First-principles data

At the r²SCAN+rVV10 level, tetragonal (P42/nmc) ZrO2 with La on 12.5% of the cation sites and compensating vacancies on 3.12% of the O sites, with the dopants clustered on neighbouring sites (stress-free, Zr28La4O62 cell) (remark: the tetragonal cell is distorted, and is tetragonal only on average) shows a La effective coordination number of 7.4, an average bond length l_av of La of 2.431 Å, a Zr effective coordination number of 6.5, an average bond length l_av of Zr of 2.148 Å, an O effective coordination number of 3.3 and an average bond length l_av of O of 2.167 Å.

At the r²SCAN+rVV10 level, monoclinic (P21/c) HfO2 with La on 6.25% of the cation sites and compensating vacancies on 1.56% of the O sites, with the dopants filling adjacent cation planes in turn, normal to the polar phase's c axis (stress-free, Hf30La2O63 cell) shows a La effective coordination number of 5.7, an average bond length l_av of La of 2.321 Å, a Hf effective coordination number of 6.7, an average bond length l_av of Hf of 2.129 Å, an O effective coordination number of 3.4 and an average bond length l_av of O of 2.136 Å.